DFT results

[r2SCAN] rutile germania (space group P4_2/mnm), (100) surface, 11.1 Å thin film (remark: doubtful: it includes the strain energy of another functional's geometry): surface energy = 1.23 J/m2
[TPSS] Sb4SSe5, neutral Se monovacancy (site 2 of 3) in a sheet, 20 atoms/cell: ionisation energy = 4.85 eV
[PBE0@PBE] gallium aluminum nitride GaAlN2 (space group P3m1), (11-20) surface, 6.3 Å thin film: calculated smallest valence-to-conduction band gap at the same k-point = 4.128 eV
[PET-OMat-S (machine-learned potential)] divanadium carbide (V2C) (space group P-3m1), (10-10) surface, 5.0 Å thin film: surface energy = 3.10 J/m2